Simulation summary

## (NF4)(BF4) (Pbcm)
r²SCAN+rVV10 results
shear modulus: 9 GPa
Young's modulus: 23 GPa

## high-temperature clinoenstatite (MgSiO₃)
hybrid DFT (HSE06) results
magnetic moment: 0.00 μB per atom

## (001) Ag₃P₁₁ surface (Cm)
DFT (r2SCAN) results
surface energy σ: 0.49 J/m²

## Sc₄NiGe₈ (Pmm2)
DFT (r2SCAN) results
formation enthalpy: -0.57 eV/atom

## BeCdSi2As4 (I-4)
an optimally tuned hybrid (PBE-based, with a spin-orbit correction) results
computed lowest direct band gap minus fundamental band gap from the optimally tuned hybrid: 0.04 eV

## (111) Cs₂NaMoCl₆ double perovskite surface
r²SCAN+U+rVV10 results
remark: may be polar
surface energy σ: 0.50 J/m²

## Ta₅Mo₄Co (P4/mmm)
DFT (r2SCAN) results
volume: 16.2 Å³ per atom

## KDyTiO4 (Pbcm)
DFT (r2SCAN) results
volume: 13.4 Å³ per atom